Simulation summary

compound  case  method  result
Zn and Si co-doped wurtzite GaN (12.5% and 12.5% of cation sites, respectively)  0 GPa, Ga36Zn6Si6N48 quasirandom supercell, single configuration  r2SCAN+rVV10  mean Z*⊥(N), perpendicular to c -2.62 e; mean Born effective charge of nitrogen parallel to the c axis -2.75 e
wurtzite GaN with Mg on 16.7% of the cation sites and Hf on 16.7% of the cation sites  (0001) film at +2% biaxial strain, one quasi-random Ga32Mg8Hf8N48 cell  r2SCAN+rVV10  mean Z*⊥(N), perpendicular to c -2.71 e; mean Born effective charge of nitrogen parallel to the c axis -2.92 e
Ca and Zr co-doped wurtzite AlN (16.7% and 16.7% of cation sites, respectively)  film orientation (0001), -3% biaxial strain, Al32Ca8Zr8N48 simulation cell, one quasi-random structure  r2SCAN+rVV10  mean Z*⊥(N), perpendicular to c -2.76 e; mean Born effective charge of nitrogen parallel to the c axis -2.85 e
Zn and Hf co-doped wurtzite GaN (25% and 25% of cation sites, respectively)  0 GPa, Ga24Zn12Hf12N48 quasirandom supercell, single configuration  r2SCAN+rVV10  mean Z*⊥(N), perpendicular to c -2.76 e; mean Born effective charge of nitrogen parallel to the c axis -2.97 e
Zn and Hf co-doped wurtzite AlN (8.33% and 8.33% of cation sites, respectively)  film orientation (0001), +3% biaxial strain, Al40Zn4Hf4N48 simulation cell, one quasi-random structure  r2SCAN+rVV10  mean Z*⊥(N), perpendicular to c -2.60 e; mean Born effective charge of nitrogen parallel to the c axis -2.86 e
Al0.75Sc0.25N (wurtzite), Zr content 6.25% of cation sites, compensating cation vacancies 2.08% of cation sites  film orientation (0001), -3% biaxial strain, Al32Sc12Zr3N48 simulation cell, one quasi-random structure  r2SCAN+rVV10  mean Z*⊥(N), perpendicular to c -2.76 e; mean Born effective charge of nitrogen parallel to the c axis -2.92 e
Mg and Si co-doped wurtzite GaN (4.17% and 4.17% of cation sites, respectively)  0 GPa, Ga44Mg2Si2N48 quasirandom supercell, single configuration  r2SCAN+rVV10  mean Z*⊥(N), perpendicular to c -2.62 e; mean Born effective charge of nitrogen parallel to the c axis -2.75 e
wurtzite Al0.75Sc0.25N with Ti on 18.8% of the cation sites and compensating vacancies on 6.25% of the cation sites  stress-free, one quasi-random Al24Sc12Ti9N48 cell  r2SCAN+rVV10  mean Z*⊥(N), perpendicular to c -2.88 e; mean Born effective charge of nitrogen parallel to the c axis -3.14 e
Zn and Ta co-doped wurtzite AlN (25% and 12.5% of cation sites, respectively)  0 GPa, Al30Zn12Ta6N48 quasirandom supercell, single configuration  r2SCAN+rVV10  mean Z*⊥(N), perpendicular to c -2.61 e; mean Born effective charge of nitrogen parallel to the c axis -2.82 e
wurtzite Al0.75Sc0.25N with Y on 8.33% of the cation sites  stress-free, one quasi-random Al32Sc12Y4N48 cell  r2SCAN+rVV10  mean Z*⊥(N), perpendicular to c -2.77 e; mean Born effective charge of nitrogen parallel to the c axis -2.93 e
wurtzite Ga0.75Sc0.25N with In on 16.7% of the cation sites  stress-free, one quasi-random Ga28Sc12In8N48 cell  r2SCAN+rVV10  mean Z*⊥(N), perpendicular to c -2.80 e; mean Born effective charge of nitrogen parallel to the c axis -2.95 e
wurtzite AlN with Mg on 16.7% of the cation sites and Hf on 16.7% of the cation sites  (0001) film at +2% biaxial strain, one quasi-random Al32Mg8Hf8N48 cell  r2SCAN+rVV10  mean Z*⊥(N), perpendicular to c -2.64 e; mean Born effective charge of nitrogen parallel to the c axis -2.90 e
Al-doped wurtzite Ga0.75Sc0.25N with Al on 33.3% of cation sites  0 GPa, Ga20Al16Sc12N48 quasirandom supercell, single configuration  r2SCAN+rVV10  mean Z*⊥(N), perpendicular to c -2.74 e; mean Born effective charge of nitrogen parallel to the c axis -2.89 e
Mg and Ti co-doped wurtzite AlN (16.7% and 16.7% of cation sites, respectively)  film orientation (0001), +3% biaxial strain, Al32Mg8Ti8N48 simulation cell, one quasi-random structure  r2SCAN+rVV10  mean Z*⊥(N), perpendicular to c -2.65 e; mean Born effective charge of nitrogen parallel to the c axis -2.91 e
Zn and Sn co-doped wurtzite AlN (8.33% and 8.33% of cation sites, respectively)  0 GPa, Al40Zn4Sn4N48 quasirandom supercell, single configuration  r2SCAN+rVV10  mean Z*⊥(N), perpendicular to c -2.55 e; mean Born effective charge of nitrogen parallel to the c axis -2.71 e
Hf,C-codoped wurtzite Al0.75Sc0.25N with 8.33% of the cation sites occupied by Hf and 8.33% of the anion sites by C  0 GPa, Al32Sc12Hf4C4N44 quasirandom supercell, single configuration  r2SCAN+rVV10  mean Z*⊥(N), perpendicular to c -2.81 e; mean Born effective charge of nitrogen parallel to the c axis -2.99 e; mean Z*⊥(C), perpendicular to c -2.68 e; mean Born effective charge of carbon parallel to the c axis -3.74 e
Ca and Ge co-doped wurtzite AlN (8.33% and 8.33% of cation sites, respectively)  0 GPa, Al40Ca4Ge4N48 quasirandom supercell, single configuration  r2SCAN+rVV10  mean Z*⊥(N), perpendicular to c -2.56 e; mean Born effective charge of nitrogen parallel to the c axis -2.70 e
Ga and Gd co-doped wurtzite AlN (8.33% and 8.33% of cation sites, respectively)  0 GPa, Al40Ga4Gd4N48 quasirandom supercell, single configuration  r2SCAN+rVV10  mean Z*⊥(N), perpendicular to c -2.62 e; mean Born effective charge of nitrogen parallel to the c axis -2.76 e
Al0.75Sc0.25N (wurtzite), Ge content 6.25% of cation sites, compensating cation vacancies 2.08% of cation sites  0 GPa, Al32Sc12Ge3N48 quasirandom supercell, single configuration  r2SCAN+rVV10  mean Z*⊥(N), perpendicular to c -2.69 e; mean Born effective charge of nitrogen parallel to the c axis -2.85 e
B-doped wurtzite Ga0.75Sc0.25N with B on 4.17% of cation sites  0 GPa, Ga34Sc12B2N48 quasirandom supercell, single configuration  r2SCAN+rVV10  mean Z*⊥(N), perpendicular to c -2.76 e; mean Born effective charge of nitrogen parallel to the c axis -2.91 e
Li and Ta co-doped wurtzite GaN (8.33% and 8.33% of cation sites, respectively)  0 GPa, Ga40Li4Ta4N48 quasirandom supercell, single configuration  r2SCAN+rVV10  mean Z*⊥(N), perpendicular to c -2.65 e; mean Born effective charge of nitrogen parallel to the c axis -2.85 e
wurtzite Al0.75Sc0.25N with Y on 8.33% of the cation sites  (0001) film at -1% biaxial strain, one quasi-random Al32Sc12Y4N48 cell  r2SCAN+rVV10  mean Z*⊥(N), perpendicular to c -2.77 e; mean Born effective charge of nitrogen parallel to the c axis -2.91 e
In-doped wurtzite Al0.67Sc0.33N with In on 8.33% of cation sites  0 GPa, Al28Sc16In4N48 quasirandom supercell, single configuration  r2SCAN+rVV10  mean Z*⊥(N), perpendicular to c -2.77 e; mean Born effective charge of nitrogen parallel to the c axis -2.94 e
wurtzite Al0.83Sc0.17N with La on 16.7% of the cation sites  stress-free, one quasi-random Al32Sc8La8N48 cell  r2SCAN+rVV10  mean Z*⊥(N), perpendicular to c -2.94 e; mean Born effective charge of nitrogen parallel to the c axis -3.01 e
Sr and Zr co-doped wurtzite AlN (25% and 25% of cation sites, respectively)  0 GPa, Al24Sr12Zr12N48 quasirandom supercell, single configuration  r2SCAN+rVV10  mean Z*⊥(N), perpendicular to c -2.89 e; mean Born effective charge of nitrogen parallel to the c axis -2.97 e
Ga-doped wurtzite Al0.83Sc0.17N with Ga on 16.7% of cation sites  0 GPa, Al32Sc8Ga8N48 quasirandom supercell, single configuration  r2SCAN+rVV10  mean Z*⊥(N), perpendicular to c -2.66 e; mean Born effective charge of nitrogen parallel to the c axis -2.81 e
wurtzite GaN with Ca on 16.7% of the cation sites and Ge on 16.7% of the cation sites  stress-free, one quasi-random Ga32Ca8Ge8N48 cell  r2SCAN+rVV10  mean Z*⊥(N), perpendicular to c -2.68 e; mean Born effective charge of nitrogen parallel to the c axis -2.76 e